First-principles data

tetragonal Sc₃CoIn₂(1 0 0) (P4/mmm) (terminated by 3 Sc over CoIn₂) was studied in DFT (r2SCAN), where its electron work function equals 3.24 eV. Within DFT (r2SCAN), the (0001) surface of SrAu6In4 (P-6) (ending in Au3In3 over SrAu3In) is found to have an electron work function of 4.41 eV. The (001) surface of HfGeS (P4/nmm) (ending in S over Hf) was studied in DFT (r2SCAN), where its electron work function equals 4.55 eV. A (1 0 0)-oriented surface of vysotskite (palladium sulfide) (P4₂/m) (terminated by 2 S over 3 Pd) was studied in DFT (r2SCAN), where its electron work function equals 4.80 eV. Within DFT (r2SCAN), tetragonal Ti₂Cu₃(1 0 1) (I4/mmm) (terminated by a half layer of Cu over Cu and Ti) is found to have an electron work function of 4.27 eV. Within DFT (r2SCAN), monoclinic Zr₃Fe(0 0 1) (C2/m) (terminated by Zr over Zr and Fe) is found to have an electron work function of 3.10 eV. tetragonal Mn₁₁Pd₂₁(1 0 0) (P4/mmm) (terminated by Mn₄Pd₄ over Mn₂Pd₆) was studied in DFT (r2SCAN), where its electron work function equals 4.39 eV. hexagonal Tb₅Sb₃(0001) (P6₃/mcm) (terminated by a half layer of Tb over Tb₃Sb₃) was studied in r2SCAN+rVV10, where its electron work function equals 2.79 eV. Within DFT (r2SCAN), tetragonal Ti₃Co₅B₂(1 0 0) (P4/mbm) (terminated by Ti over Co, Co, Ti, B, Co, TiCo and Co) is found to have an electron work function of 4.35 eV. Within DFT (r2SCAN), tetragonal CaNiZnSi₂(0 0 1) (I4̄m2) (terminated by Si over NiZn) is found to have an electron work function of 4.74 eV. Within DFT (r2SCAN), orthorhombic Y₂CuGe₆(0 0 1) (Amm2) (terminated by Y over Ge) is found to have an electron work function of 2.44 eV. hexagonal LiDySn(0001) (P6₃mc) (terminated by a half layer of Dy over 3 Li) was studied in DFT (r2SCAN), where its electron work function equals 2.19 eV. The (130) surface of Ba3Pt2O7 (Cc) (ending in Ba (out of Ba6O) over Ba) was studied in DFT (r2SCAN), where its electron work function equals 2.12 eV. Within DFT (r2SCAN), A15 Mo₃Sn(1 1 1) (Pm3̄n) (terminated by 3 Mo over Sn) is found to have an electron work function of 3.96 eV. The (11-1) surface of Ti5S8 (C2/m) (ending in 2 S over 2 Ti) was studied in DFT (r2SCAN), where its electron work function equals 4.76 eV. Within DFT (r2SCAN), orthorhombic SrLaZn₁₀(0 1 1) (Pmmm) (terminated by a half layer of Zn over SrLaZn₂) is found to have an electron work function of 3.35 eV. The (100) surface of Sr21In8Pb7 (Fm-3m) (ending in Pb over 4 In) was studied in DFT (r2SCAN), where its electron work function equals 3.69 eV. Within DFT (r2SCAN), hexagonal ErPtIn(101̄0) (P6̄2m) (terminated by Er over Pt) is found to have an electron work function of 3.67 eV. hexagonal NdAuSn(213̄0) (P6₃/mmc) (terminated by a half layer of Nd over AuSn) was studied in DFT (r2SCAN), where its electron work function equals 3.45 eV. The (110) surface of V4SiSb2 (I4/mcm) (ending in half a plane of Sb over 2 V) was studied in DFT (r2SCAN), where its electron work function equals 5.02 eV. Within DFT (r2SCAN), the (001) surface of Hf2Ti2N3 (C2/m) (ending in Ti over N) is found to have an electron work function of 3.48 eV. Within DFT (r2SCAN), the (112) surface of Zr4GeP (P4/mcc) (ending in Zr over Zr2GeP) is found to have an electron work function of 3.41 eV. Within DFT (r2SCAN), the (100) surface of SrZn2Sn2 (P21/m) (ending in Zn over SrZnSn) is found to have an electron work function of 3.70 eV. Within DFT (r2SCAN), the (20-21) surface of ZrRu6P4 (P-6m2) (ending in P over 2 P) is found to have an electron work function of 4.63 eV.